Formula	Symmetry	System	Method	Result
Ag2ZnSiSSe3	Cm	-0.8% biaxial strain in the (100) plane	PBEsol	lowest zone-center optical phonon frequency (negative if imaginary) 38.04 cm-1
MgLaCuGa$_2$	No. 119	-	MACE-MPA-0 (machine-learned potential)	lowest zone-center optical phonon frequency (negative if imaginary) 67.02 cm-1
InAl$_3$N$_2$As$_2$	No. 156	+1.2% shear strain between [1-100] and [11-20]	PBEsol	lowest zone-center optical phonon frequency (negative if imaginary) 50.31 cm-1
HgBe$_3$S$_3$Se	No. 160	-1% uniaxial strain along [11-20]	r2SCAN	lowest zone-center optical phonon frequency (negative if imaginary) 35.63 cm-1; average electronic part of the relative permittivity 5.954; directionally averaged long-wavelength refractive index 2.440